First-principles data

Within DFT (r2SCAN), interstitial C at the coincidence interface of B20 CoSi(001) with Ti-terminated TiN(111) (most stable site, one solute atom per 1.15 nm², matched at 6:15 surface cells, rotated by 0°, TiN strained by 1.5% and -2.4%) (remark: an idealized interface, with no sites tried inside the TiN; the host has moments that may be an artifact; the interface was relaxed in a higher electronic state) is found to have a shortest C-Co distance from the solute of 1.83 Å, a shortest C-Ti distance from the solute of 2.01 Å, a shortest C-Si distance from the solute of 2.04 Å, a Bader charge of the C solute of -1.78 e and a Voronoi volume of the C solute of 8.6 Å³.